slab model of the antipolar orthorhombic Pbca Hf0.5Zr0.5O2 (211) surface (free-standing, 2 cation layers), bare slab with cations ordered in alternating Hf and Zr planes, Miller indices for a 10.0 × 5.2 × 5.1 Å cell by r2SCAN+rVV10 (remark: not checked against measurements) -> energy of the parent bulk crystal relative to the bulk monoclinic (P21/c) phase 21.6 meV per cation
a free-standing (001) film of 6 cation layers cut from polar orthorhombic (Pca21) ZrO2, polar axis c, with 3 H2O taken up on each face per 27 Å² cell, faces named by its polarization as cut by LDA on r2SCAN+rVV10 geometries (remark: not checked against measurements) -> energy of the parent bulk crystal relative to the bulk monoclinic (P21/c) phase 40.1 meV per cation
slab model of the tetragonal HfO2 (112) surface (P42/nmc, free-standing, 8 cation layers), 4 adsorbed H2O per face per 36 Å² surface unit cell, indices based on a 3.6 × 3.6 × 5.2 Å unit cell by r2SCAN on r2SCAN+rVV10 geometries (remark: not checked against measurements) -> energy of the parent bulk crystal relative to the bulk monoclinic (P21/c) phase 147.5 meV per cation